| Formula | Symmetry | System | Method | Result |
|---|---|---|---|---|
| tetragonal PdS | - | neutral S vacancy, S-rich conditions | DFT (r2SCAN) | unrelaxed formation energy E_f 2.84 eV; variation of the total magnetic moment 0.0 Bohr magnetons |
| rutile GeO2 | P42/mnm | As on Ge's site next to F on O's site | hybrid DFT (HSE06) | M_tot (q = +2) 0 Bohr magnetons; M_tot (q = 0) 0 Bohr magnetons |